Simulation summary

| Formula | Space group | Functional | Result |
|---|---|---|---|
| MgTiPt₂Bi₂ | I4̄2d | r2SCAN | absolute value of eQV_zz/h at the titanium nucleus 3.74 MHz; highest Ti NQR frequency 0.802 MHz; electric field gradient Vzz at Bi -9.37 ×10²¹ V/m²; EFG asymmetry (Bi) 0.57; absolute value of eQV_zz/h at the bismuth nucleus 95.6 MHz; highest Bi NQR frequency 15.5 MHz |
| NbNiGa | P6̄m2 | r2SCAN | absolute value of eQV_zz/h at the nickel nucleus 18.0 MHz; highest Ni NQR frequency 8.99 MHz; electric field gradient Vzz at Ga 8.02 ×10²¹ V/m²; EFG asymmetry (Ga) 0.00; absolute value of eQV_zz/h at the gallium nucleus 33.1 MHz; highest Ga NQR frequency 16.6 MHz |
| kurgantaite SrCaB₅O₉Cl·H₂O | - | r2SCAN | absolute value of eQV_zz/h at the calcium nucleus 1.56 MHz; highest Ca NQR frequency 0.324 MHz; electric field gradient Vzz at Cl 2.56 ×10²¹ V/m²; EFG asymmetry (Cl) 0.95; absolute value of eQV_zz/h at the chlorine nucleus 5.05 MHz; highest Cl NQR frequency 2.88 MHz |
| NbPt2Cu | Pmmn | r2SCAN | absolute value of eQV_zz/h at the copper nucleus 11.6 MHz; highest Cu NQR frequency 6.05 MHz |